formula; space group; system; functional; calculated E_g (direct) [eV]
rhombohedral NaPt₂S₃; R3̄m, No. 166; on the lattice of NaPt2Se3; GW (G0W0 from HSE06); 2.275